Computed values

Q: What does DFT (LDA) give for Hf2Sn3Te10 [P-3m1] (remark: doubtful: it includes the strain energy of another functional's geometry)?
A: The energy of formation is -0.35 eV per atom.

Q: What does DFT-HSE06 give for indium gallium aluminum arsenide (InGa2Al3As6) [P3m1]?
A: The volume is 23.7 Å³ per atom.

Q: What does DFT (LDA) give for C16H4F6P2O2 [P-1]?
A: The mean electron mass is 3.51 electron masses.

Q: What does rSCAN give for ScZr2Au3Al3 [Amm2] (+2% biaxial strain in the (001) plane)?
A: The density of states within about 0.2 eV of the Fermi level is 0.404 states/eV per atom.

Task: estimate the DFT-PBEsol result for Hf3ZrO8 [P-4m2].
Answer: mean electron mass 0.93 electron masses

Task: estimate the mBJ result for Na3Mn2BiO6 [C2] (+2.25% biaxial strain in the (001) plane, other dimensions held).
Answer: largest spin moment on one atom 3.581 μB

Task: estimate the SCAN+rVV10 result for MnGeO2 [Cmc21] (+2% biaxial strain in the (010) plane, other dimensions held).
Answer: largest spin moment on one atom 4.394 μB

Q: What does DFT-HSE06 give for LiNbCoAl intermetallic [F-43m] (-1.6% uniaxial strain along [110])?
A: The volume is 12.6 Å³ per atom.

Task: estimate the DFT-HSE06 result for Pd3ZnO6 [Cmmm] (-1% uniaxial strain along [010]).
Answer: longest distance from O to its first shell of neighbours 2.157 Å and mean transverse strain 0.318 %

Task: estimate the rev-vdW-DF2 result for zirconium selenide (ZrSe3) [P21/m] (-0.8% uniaxial strain along [001]).
Answer: energy relative to the unstrained cell 0.251 meV/atom and uniaxial stress, positive in tension -0.364 GPa

Q: What does PBE0 give for NaScSSe [R3m]?
A: The volume is 21.5 Å³ per atom.

Task: estimate the DFT-PBEsol result for MnAu2 intermetallic [I4/mmm].
Answer: calculated band gap 0.00 eV